DFT results

Compound & Space group & System & Theory & Result \\
\hline
CaSrTe$_4$Zr & P2/m, no. 10 & - & r2SCAN meta-GGA & heat of formation -1.5 eV per atom \\
Mn3Se2S & Cmc21 & - & r²SCAN+rVV10 & crystal density 4.20 g/cc; signed distance to the hull of all other phases (positive above) 21 meV per atom; cohesive energy 4.11 eV per atom \\
Pb2TiO5 & Pbam & - & r²SCAN+rVV10 & average volume per atom 14 Å^3/atom \\
Cr$_2$IrSe$_5$ & P-1, no. 2 & - & r²SCAN+rVV10 & largest atomic magnetic moment 2.82 μB; magnetic polarization J 0.00 T; absolute spin polarisation at the Fermi level 0.00 %; energy by which FM order is favored over the best competing order -30 meV per magnetic atom \\
Ag$_5$HgTi & P2/m, no. 10 & - & r2SCAN meta-GGA & heat of formation 0.0 eV per atom \\
CuTi2SbO6 & Cm & - & r²SCAN+rVV10 & average volume per atom 13 Å^3/atom \\
CrTh2N3 & Immm & (110) surface & r2SCAN meta-GGA & electron work function 2.7 eV \\
CoF$_6$Pd$_2$ & P4$_2$/mnm, no. 136 & - & r²SCAN+U & average volume per atom 13 Å^3/atom \\
Cs9TaAs8I6 & P4 & (101) surface & r²SCAN+rVV10 & γ$_{surf}$ 0.2 J m-2 \\
AsCrCs & P4/nmm, no. 129 & - & r2SCAN meta-GGA & shear elastic modulus 14 GPa; Young's modulus 34 GPa \\
V5Ru3B12 & P-6m2 & - & r2SCAN meta-GGA & heat of formation -0.6 eV per atom \\
CuBe2GaSe4 & I-4 & - & the RPA on formation and cohesion (on r²SCAN's orbitals) & E$_f$ (RPA) -0.82 eV per atom; E$_{coh}$ (RPA) 3.55 eV per atom \\
Fe$_3$Nb$_2$Sn & P6$_3$/mmc, no. 194 & - & r2SCAN meta-GGA & average volume per atom 15 Å^3/atom \\
Ge$_2$O$_6$Tc(0 1 0) surface & Pnnm, no. 58 & - & r2SCAN meta-GGA & γ$_{surf}$ 1.1 J m-2 \\
Ca$_3$MgSn$_2$ & Immm, no. 71 & ISPIN = 1 & r2SCAN meta-GGA & crystal density 3.52 g/cc; cohesive energy 2.98 eV per atom; density of states at the Fermi level 0.508 per eV per atom \\
Ba$_2$HfO$_6$Pd & Fm-3m, no. 225 & - & r2SCAN meta-GGA & crystal density 7.99 g/cc; signed distance to the hull of all other phases (positive above) 27 meV per atom; cohesive energy 5.79 eV per atom \\